Simulation summary

wurtzite aluminium nitride (space group No. 186), P replacing Al, charge -1, spin 1/2, about Cs symmetry, nucleus: Al with 4 N at 1.82 to 1.91 Å, 3.5 Å from the atom with the most spin, mean of 2 alike / HSE06 (remark: this charge is never the stable one; the isotropic part lacks core polarization) / isotropic ²⁷Al hyperfine coupling a: -7.06 MHz / axial ²⁷Al hyperfine coupling b (A∥ = a + 2b): -0.42 MHz
monoclinic hafnium(IV) oxide (space group No. 14), Al replacing Hf, charge 0, spin 1/2, about C1 symmetry, nucleus: Al with 6 O at 1.85 to 2.10 Å, part of the defect, 2.1 Å from the atom with the most spin / HSE06 (remark: a lower, rearranged state exists; the isotropic part lacks core polarization) / isotropic ²⁷Al hyperfine coupling a: -15.0 MHz / axial ²⁷Al hyperfine coupling b (A∥ = a + 2b): 0.85 MHz
α-aluminum(III) oxide (space group No. 167), Al vacancy, charge +1, spin 1, about C1 symmetry, nucleus: Al with 6 O at 1.82 to 1.98 Å, 1.93 Å from the atom with the most spin / DD-PBE0 on HSE06 geometries (remark: the state is in doubt; the isotropic part lacks core polarization) / isotropic ²⁷Al hyperfine coupling a: -12.8 MHz / axial ²⁷Al hyperfine coupling b (A∥ = a + 2b): 0.69 MHz
ordered Hf0.5Zr0.5O2 (space group No. 7), Al replacing Zr, polar orthorhombic phase, Hf and Zr in alternate (001) planes, charge +1, spin 1, about C1 symmetry, nucleus: Al with 6 O at 1.90 to 2.03 Å, part of the defect, 1.95 Å from the atom with the most spin / r²SCAN on HSE06 geometries (remark: a lower, rearranged state exists; the isotropic part lacks core polarization) / isotropic ²⁷Al hyperfine coupling a: -19.6 MHz / axial ²⁷Al hyperfine coupling b (A∥ = a + 2b): -0.31 MHz
c-elemental silicon, Al at a substitutional site adjacent to a vacancy, charge -2, spin 1/2, about C2h symmetry, nucleus: Al with 6 Si at 2.70 to 2.74 Å, part of the defect, 2.73 Å from the atom with the most spin / r²SCAN on HSE06 geometries (remark: the isotropic part lacks core polarization) / isotropic ²⁷Al hyperfine coupling a: -55.7 MHz / axial ²⁷Al hyperfine coupling b (A∥ = a + 2b): 1.68 MHz
anatase TiO2 (space group I41/amd), Al on Ti's site next to a vacancy of O, charge +2, spin 1/2, about C1 symmetry, nucleus: Al with 5 O at 1.77 to 1.86 Å, part of the defect, 5.69 Å from the atom with the most spin / HSE06 (remark: the defect's images may have set the spin's place; the isotropic part lacks core polarization) / isotropic ²⁷Al hyperfine coupling a: -0.16 MHz / axial ²⁷Al hyperfine coupling b (A∥ = a + 2b): 0.09 MHz
α-quartz silicon(IV) oxide, Al replacing Si adjacent to Al replacing Si, charge -1, spin 1/2, about C1 symmetry, nucleus: Al with 4 O at 1.70 to 1.81 Å, part of the defect, 1.81 Å from the atom with the most spin / HSE06 (remark: the isotropic part lacks core polarization) / isotropic ²⁷Al hyperfine coupling a: -26.4 MHz / axial ²⁷Al hyperfine coupling b (A∥ = a + 2b): 1.28 MHz
indium gallium zinc oxide (InGaZnO4) (space group No. 10), Al replacing Ga adjacent to interstitial O, Ga and Zn ordered in rows, charge +1, spin 1/2, about Cs symmetry, nucleus: Al with 5 O at 1.81 to 1.95 Å, part of the defect, 1.95 Å from the atom with the most spin / HSE06 (remark: the isotropic part lacks core polarization) / isotropic ²⁷Al hyperfine coupling a: -6.17 MHz / axial ²⁷Al hyperfine coupling b (A∥ = a + 2b): 0.99 MHz
β-trisilicon tetranitride, Al replacing Si adjacent to an O interstitial defect, charge 0, spin 1/2, about C1 symmetry, nucleus: Al with 4 N at 1.80 to 1.99 Å and 1 O at 1.99 Å, part of the defect, 1.99 Å from the atom with the most spin / PBEsol on HSE06 geometries (remark: the isotropic part lacks core polarization) / isotropic ²⁷Al hyperfine coupling a: -12.6 MHz / axial ²⁷Al hyperfine coupling b (A∥ = a + 2b): 0.61 MHz
hafnium(IV) silicate (HfSiO4) (space group No. 141), Al replacing Si, charge 0, spin 1/2, about Cs symmetry, nucleus: Al with 4 O at 1.70 to 1.82 Å, part of the defect, 1.82 Å from the atom with the most spin / r²SCAN on HSE06 geometries (remark: a lower, rearranged state exists; the isotropic part lacks core polarization) / isotropic ²⁷Al hyperfine coupling a: -22.9 MHz / axial ²⁷Al hyperfine coupling b (A∥ = a + 2b): 1.08 MHz
monoclinic gallium sesquioxide, Al replacing Ga adjacent to interstitial O, charge -1, spin 1/2, on the Ga site with 6 O at a mean 2.00 Å, about C1 symmetry, nucleus: Al with 6 O at 1.81 to 2.02 Å, part of the defect, 3.47 Å from the atom with the most spin / DD-PBE0 on HSE06 geometries (remark: this charge is never the stable one; the isotropic part lacks core polarization) / isotropic ²⁷Al hyperfine coupling a: -2.64 MHz / axial ²⁷Al hyperfine coupling b (A∥ = a + 2b): 0.95 MHz